Computed values

HSE06 gives Mg at a substitutional site in diamond cubic elemental silicon (defect charge 0, total spin 1, approximate point group C3v) (remark: such values missed their lab check; not corrected for spin contamination) a ZFS parameter D (spin-spin only) of 513 MHz and a magnitude of the transverse zero-field splitting from dipolar spin-spin coupling alone of 0.00 MHz.

PBEsol on HSE06 geometries gives a B-for-C substitution in 3C-carborundum (3C, q = +1, S = 1, ~C_3v) (remark: such values missed their lab check; the ground state is unsure; not corrected for spin contamination) a ZFS parameter D (spin-spin only) of 2011 MHz and a magnitude of the transverse zero-field splitting from dipolar spin-spin coupling alone of 0.00 MHz.